First-principles data

Crystal, Space group, Case, Method, Remark, Result
H-terminated Si(111) (one H per surface Si atom), -, "etch step (*Si)GeH3 + HF(g) + H2O(g) → *SiH + GeH3F(g) + H2O(g) (HF breaking the last Ge-Si back bond, with H2O as the proton's relay), 1.15 nm² supercell", HSE06-D3(BJ)//r2SCAN+rVV10, "its k-points omit Γ, so the gap may be too wide", "calculated thin-slab bandgap (before the etch step, surface states included) 1.85 eV; highest occupied level of the slab relative to the vacuum level before reaction -5.29 eV; energy of the lowest unoccupied state of the initial slab, referenced to vacuum -3.43 eV; calculated HOMO–LUMO gap of the thin slab after the step (including surface states, any gaseous product removed) 1.85 eV; highest occupied energy level of the slab relative to vacuum after the reaction step and removal of any gaseous product -5.27 eV; lowest unoccupied energy level of the slab relative to vacuum after the reaction step and removal of any gaseous product -3.42 eV"
"gas-phase electron–HfCl2(NH2) collision process yielding the HfCl(NH2)⁺ fragment ion, a neutral Cl atom and 2 free electrons", -, -, B2GP-PLYP-D3(BJ)//ωB97X-D3(BJ), not checked against measurements, minimum energy thermochemically required for the reaction at 0 K 12.08 eV
gas-phase reaction e + CFClI → CFI + Cl⁺ + 2e, -, -, PBE0-D3(BJ)//ωB97X-D3(BJ), not checked against measurements, minimum energy thermochemically required for the reaction at 0 K 15.93 eV
"single Al vacancy on Al2Ca(311) (C15 phase, Ca termination)", -, "most stable termination, unreconstructed", r2SCAN + transition-state theory with r2SCAN vibrations, this method missed its lab check on pure metals' adatoms; a lower path may exist; this ideal face wouldn't be stable in equilibrium, "log10 of the defect diffusivity perpendicular to [0-11] in cm²/s at 300 °C -16.0; log10 of the surface mass-transport diffusivity δD (cm³/s) at 100 °C across [0-11], stoichiometric crystal -35.5; log10 of the surface mass-transport diffusivity δD (cm³/s) at 300 °C across [0-11], stoichiometric crystal -26.0; log10 of the surface mass-transport diffusivity δD (cm³/s) at 400 °C across [0-11], stoichiometric crystal -23.4"
free-standing wurtzite (P6_3mc) GaN(0001) slab with 3 cation layers, -, "3 each of F⁻ and H⁺ adsorbed on the positive and negative surfaces, respectively, per 2×2 cell of 35 Å²", one-shot HSE06 on r2SCAN+rVV10 orbitals and geometries, not checked against measurements; sensitive to the arrangement of H; the k-mesh can miss a band edge, "electron affinity E_vac − E_C (bulk E_C, surface with positive bound polarization charge) 4.87 eV; electron affinity χ of the negatively poled surface, referenced to the bulk conduction band minimum 1.75 eV"
low-density a-InGaZnO4 model with ρ = 4.75 g·cm⁻³, -, "O atom (bonded to 1 In, 2 Ga and 1 Zn at 1.84 to 2.35 Å), pristine structure from quench run 6", HSE06 on r2SCAN geometries, such values missed their lab check; a learned potential made the glass, ¹⁷O quadrupole coupling constant (C_Q) -3.67 MHz
gas-phase dissociation SiMe(SiH3)⁺ → SiMe⁺ + SiH3, -, -, ωB97M-V//ωB97X-D3(BJ), not checked against measurements, 0 K dissociation energy 1.75 eV
pristine Pt(111), -, "one impact of a neutral 4 eV Xe atom, 45° off-normal incidence, aimed along a line 0.70 Å from one top-layer Pt atom and 1.57 Å from another, substrate temperature 0 K, depths relative to the highest substrate atom, negative above it", r2SCAN molecular dynamics, "one trajectory, not a mean", projectile depth at 1.3 fs -4.28 Å; projectile depth at 27.2 fs -3.83 Å; projectile depth at 53.7 fs -3.36 Å; projectile depth at 80.2 fs -2.90 Å; projectile depth at 107.5 fs -2.45 Å; projectile depth at 137.1 fs -2.08 Å
"pristine, atomically flat bcc Mo(211)", -, (1×1) slab, LAK + Boltzmann transport, the same calculation in r2SCAN missed its lab check, "non-specularity 1 − p of electron scattering (0 if specular) 0.355; direction-averaged (ρ − ρ_bulk)·d per surface of a thick film 4.21 μΩ cm nm; surface-scattering contribution to the resistivity–thickness product per surface, thick-film limit, current along [1-1-1] 3.52 μΩ cm nm; surface-scattering contribution to the resistivity–thickness product per surface, thick-film limit, current along [01-1] 4.91 μΩ cm nm; diffuse scattering fraction 1 - p before relaxation (0 for specular scattering) 0.393; Δρ·d per surface, thick-film limit, p = 0 11.86 μΩ cm nm"
a-SiO2 with 4.1 surface OH sites per nm², -, "etch step (*O)3SiF + ClF3(g) → (*O)2SiF2 + *OClF2 (ClF3 breaking the Si-O back bond), reacting Si: initial d(Si-F) = 1.59 Å, d(Si-O) = 1.60, 1.61, 1.63 Å, 1.63 Å bond broken, 1.45 nm² supercell", r2SCAN+rVV10, "one patch of a glass that a learned potential made; one site of one small amorphous model; the reference surface relaxed to a lower form; the surface is metastable, as it has a lower form; charges from the smooth valence density", sum of the Bader charges of the atoms from the gas phase (products adsorbed) -0.53 e
iridium, Fm-3m, "freestanding [100]-oriented nanowire, 1 nm in diameter,, 21 atoms per unit cell", r2SCAN, -, mean relative bond-length change Δd/d_0 on relaxing the ideal bulk-truncated structure -2.0 %; largest center-to-center distance between atoms across the nanowire 8.3 Å
tetragonal (P42/nmc) Hf0.5Zr0.5O2 with Sr on 3.12% of the cation sites and compensating vacancies on 1.56% of the O sites, -, "stress-free, one quasi-random Zr16Hf15SrO63 cell", HSE06, "not checked against measurements; the tetragonal cell is distorted, and is tetragonal only on average", smallest pseudocubic lattice constant 5.101 Å; intermediate pseudocubic lattice constant 5.101 Å; longest pseudocubic lattice constant 5.202 Å
Cl at the Rh(111)/N-terminated wurtzite AlN(000-1) coincidence interface, -, "most stable site, solute coverage 1 atom per 0.75 nm², 4:3 coincidence cell, 30° rotation, AlN strained -0.1% and -0.1%", r2SCAN, "an idealized interface, with no sites tried inside the AlN", nearest Rh neighbor distance of the Cl solute 2.48 Å; nearest N neighbor distance of the Cl solute 3.02 Å; atoms-in-molecules (AIM) charge of the Cl solute atom -0.39 e; Voronoi volume of the Cl solute 14.1 Å³
alumina, -, "O recoil, corundum structure, PKA coordinated by 4 Al, 190-atom supercell at 0 K, recoil direction [-0.57 1 -0.43 -0.25], 48° from the direction to a bonded neighbor, impact parameter 1.1 Å with the O atom 4.5 Å ahead, single trajectory, PKA energy 32.6 eV", r2SCAN molecular dynamics, -, ΔE_pot at 2.84 fs (relative to the pristine crystal) 2.98 eV; ΔE_pot at 3.99 fs (relative to the pristine crystal) 5.52 eV; ΔE_pot at 5.77 fs (relative to the pristine crystal) 10.04 eV; ΔE_pot at 8.39 fs (relative to the pristine crystal) 15.07 eV; ΔE_pot at 12.33 fs (relative to the pristine crystal) 15.70 eV; ΔE_pot at 19.06 fs (relative to the pristine crystal) 16.95 eV
gas-phase reaction MoOCl4 + SiH3OH → Mo(OSiH3)(OH)Cl4, -, "second reactant: a molecular model of a lone silanol, in its smallest model; surface modeled: silica", ωB97X-D3(BJ), -, S(products) − S(reactants) at 298 K and 1 bar -162.4 J/(mol K); ΔZPE_rxn 5.9 kJ/mol
gas-phase reaction (LiI)2 → 2 LiI, -, -, PBE0-D3(BJ)//ωB97X-D3(BJ), not checked against measurements, "bond strength (BDE, 0 K) 1.96 eV"